When the reaction AlHBr2* → AlHBr* + Br* on Al-terminated D023-ZrAl3(110) is calculated with r2SCAN+rVV10//rev-vdW-DF2 (remark: the same calculation in rev-vdW-DF2 missed its lab check), the intrinsic activation energy of the surface step, from the adsorbed reactant is 0.28 eV and the apparent activation energy relative to the gas-phase reactant is -2.24 eV.

We ran r2SCAN+rVV10//rev-vdW-DF2 on SiBrCl* dissociation into SiCl* + Br* on ScSi(010) (Sc/Si termination, c < a < b setting) (remark: the same calculation in rev-vdW-DF2 missed its lab check; the saddle is mainly another motion than the bond's breaking) and found that its intrinsic activation energy of the surface step, from the adsorbed reactant is 0.00 eV.

When the reaction CH4* → CH3* + H* on Al/Cu-terminated θ-CuAl2(101) is calculated with RPBE//rev-vdW-DF2, the intrinsic activation energy of the surface step, from the adsorbed reactant is 1.84 eV and the apparent activation energy relative to the gas-phase reactant is 1.89 eV.

We ran rev-vdW-DF2 on the decomposition of surface-bound Al(CH3)2 to surface-bound Al(CH3) and CH3 on aluminum-terminated Ni2Al3(10-11) (remark: this method missed its lab check) and found that its intrinsic activation energy of the surface step, from the adsorbed reactant is 0.01 eV.

We ran optB88-vdW//rev-vdW-DF2 on the reaction Ru(C6H6)(chd)* → Ru(C6H6)* + chd* on Ru(10-15) precovered with 1.2 chd per nm² (1.69 nm² cell, chd: 1,3-cyclohexadiene) (remark: the same calculation in rev-vdW-DF2 missed its lab check on clean surfaces' barriers; an adsorbate's ring lies on the surface, and has nearly left its metal; DFT didn't follow the whole path) and found that its intrinsic activation energy of the surface step, from the adsorbed reactant is 0.09 eV.

When the reaction IrH(CO)4* → IrH(CO)3* + CO* on Ir(111) precovered with 5.8 NH per nm² (1.03 nm² cell) is calculated with optB88-vdW//rev-vdW-DF2 (remark: the same calculation in rev-vdW-DF2 missed its lab check on clean surfaces' barriers; the layer rearranges into a higher form than its reference, and a lower one may exist; an adsorbed state may be short-lived; an earlier saddle may be higher), the intrinsic activation energy of the surface step, from the adsorbed reactant is 0.11 eV.

When the reaction Mo(CH2CHCH2)Cp(CO)2* → Mo(CH2CHCH2)(CO)2* + (Cp)* on Mo(321) precovered with 10.8 H per nm² (1.67 nm² cell) is calculated with RPBE//rev-vdW-DF2 (remark: an adsorbate's ring lies on the surface, and has nearly left its metal; the barrier may be too high, as the path starts above the reactants' lowest state; the reactant is unbound in this method, so this means little), the intrinsic activation energy of the surface step, from the adsorbed reactant is 0.29 eV.

We ran rev-vdW-DF2 on SiH3N(CH3)2* dissociation to SiH2N(CH3)2* + H* on the (112) face of Si-terminated tetragonal MoSi2 carrying 2.4 (CH3)3CN per nm² (slab area 1.65 × 10⁻¹⁴ cm² per cell) (remark: this method missed its lab check on clean surfaces' barriers) and found that its intrinsic activation energy of the surface step, from the adsorbed reactant is 1.21 eV and its apparent activation energy relative to the gas-phase reactant is 0.83 eV.

When the reaction Rh(CH2CHCHCH2)(Cp)* → Rh(CH2CHCCH2)(Cp)* + H* on Rh(111) precovered with 5.7 NH per nm² (slab area 1.57 × 10⁻¹⁴ cm² per cell) is calculated with r2SCAN+rVV10//rev-vdW-DF2 (remark: the same calculation in rev-vdW-DF2 missed its lab check on clean surfaces' barriers; an adsorbate's ring lies on the surface, and has nearly left its metal; an adsorbed state may be short-lived; the slab's lower magnetic state isn't used), the intrinsic activation energy of the surface step, from the adsorbed reactant is 1.23 eV.

When the decomposition of surface-bound Mo(PF3)6 to surface-bound Mo(PF3)5 and PF3 on silicon-terminated Mo5Si3(110) is calculated with rev-vdW-DF2 (remark: this method missed its lab check), the intrinsic activation energy of the surface step, from the adsorbed reactant is 1.34 eV and the apparent activation energy relative to the gas-phase reactant is 0.87 eV.

When the dissociation of adsorbed HfNF3 into adsorbed HfF3 and N on Hf/N-terminated HfN(100) is calculated with RPBE//rev-vdW-DF2 (remark: the saddle has no imaginary mode on a rigid slab), the intrinsic activation energy of the surface step, from the adsorbed reactant is 2.96 eV.

We ran r2SCAN+rVV10//rev-vdW-DF2 on surface Rh(C2H4)2 splitting into Rh(C2H4) and C2H4, all adsorbed, on Al/Rh-terminated RhAl(110) precovered with 4.0 Al(CH3) per nm² (slab area 1.01 × 10⁻¹⁴ cm² per cell) (remark: the same calculation in rev-vdW-DF2 missed its lab check on clean surfaces' barriers; an adsorbed state may be short-lived) and found that its intrinsic activation energy of the surface step, from the adsorbed reactant is 0.78 eV.